Simulation summary

Crystal; Method; Result
CHCO adsorbed on the Al/Ru-terminated RuAl(110) surface; rev-vdW-DF2; "shortest bond from adsorbate C to surface Al 2.10 Å; shortest bond from adsorbate C to surface Ru 2.09 Å; shortest bond from adsorbate O to surface Al 1.96 Å; C-H bond length within the adsorbate 1.10 Å; C-C bond length within the adsorbate 1.39 Å; C-O bond length within the adsorbate 1.30 Å"
CH2CHCH adsorbate on NiAl(100), Al-terminated; rev-vdW-DF2; "shortest bond from adsorbate C to surface Al 1.99 Å; longest C-H bond length within the adsorbate 1.11 Å; C-C bond length within the adsorbate 1.54 Å"
CH3C(CH)CH2 adsorbate on Al/Cu-terminated θ-phase CuAl2(101); rev-vdW-DF2; "shortest bond from adsorbate C to surface Al 1.97 Å; shortest bond from adsorbate C to surface Cu 2.16 Å; longest C-C bond length within the adsorbate 1.50 Å"
CH3CH2CHC adsorbate on Ni2Al3(10-11), Al-terminated; rev-vdW-DF2; "shortest bond from adsorbate C to surface Al 2.01 Å; longest C-C bond length within the adsorbate 1.53 Å"